Simulation summary

## Pt4RhY [No. 65]
r2SCAN meta-GGA results
bulk modulus: 206 GPa

## TcCeSrN4 [No. 11]
r2SCAN meta-GGA results
calculated smallest direct gap: 0.29 eV

## LaAgSb2 [P4/nmm], 121Sb Mössbauer spectrum
r2SCAN+rVV10 results
mean IS (vs. InSb): -0.06 mm/s

## InBa2SbS5 [No. 36]
r2SCAN+rVV10 results
linear pressure coefficient of Eg: -12.8 meV/GPa
calculated band-gap deformation potential dE_g/d ln V: 0.59 eV
calculated aV (lowest direct gap): -0.34 eV
B: 46.5 GPa

## Tl6IBr5 [C2/m]
r2SCAN+rVV10 shifted to the HSE06 gap results
calculated energy difference ΔE (absorption onset minus band gap): 0.05 eV
direct absorption onset at α = 10 μm⁻¹: 3.63 eV
direct-transition absorption coefficient α(589 nm): 0.00 per μm
maximum theoretical PV efficiency for a 0.5-micrometer-thick absorber (direct absorption only): 8.1 %

## Pd3Pt2Cu6 [R-3m]
r2SCAN meta-GGA results
formation enthalpy: -0.11 eV per atom

## ScAlSi [Cmcm]
r2SCAN meta-GGA results
distance between the nearest aluminum and silicon atoms: 2.59 angstrom
distance between the nearest scandium and silicon atoms: 2.74 angstrom

## Y3RhIr2Zn2In [Amm2], 193Ir Mössbauer spectrum
r2SCAN meta-GGA results
Ir Mössbauer isomer shift with respect to iridium metal: 1.88 mm/s